According to HSE06, interstitial F in a heterostructure of amorphous ZrO2 between TiN(001) electrodes carrying 5.2 extra O per square nanometre (2.4 Å from the electrode's outer plane at interface 1, 8.6×10¹³ per cm²) (remark: one site in one model; only metastable here; includes a wider rearrangement of the stack; another form of the defect shifts it differently; only its sign was checked against measurements) has a shift of the metal/oxide barrier for electrons (positive toward higher effective work function) of 0.21 eV.

According to HSE06, interstitial F in a stack of monoclinic HfO2(010) between TiN(001) electrodes with 7.5 extra O per nm² (2.4 Å inside the electrode from interface 1, 9.4×10¹³ per cm²) (remark: one site in one model; the defect moves or rebonds away from this site; includes a wider rearrangement of the stack; only its sign was checked against measurements) has a shift of the metal/oxide barrier for electrons (positive toward higher effective work function) of 0.06 eV.

At the r2SCAN level, the Hf-for-Mo substitution in a metal-insulator-metal structure (Mo(110) electrodes, amorphous Al2O3, 6.2 excess O per nm²) (in the electrode's outer plane at interface 1, at a site bonded to 6 Mo + 3 O, 8.9×10¹³ per cm²) (remark: one site in one model; only its sign was checked against measurements) shows a shift of the metal/oxide barrier for electrons (positive toward higher effective work function) of -0.03 eV.

At the LAK level, an O vacancy in a Ti3AlC(001)/monoclinic HfO2(001)/Ti3AlC(001) stack (4.3 Å from the electrode's outer plane at interface 2, in the monoclinic HfO2, at a site bonded to 4 Hf, 7.5×10¹³ per cm²) (remark: one site in one model; only its sign was checked against measurements) shows a shift of the metal/oxide barrier for electrons (positive toward higher effective work function) of 0.00 eV.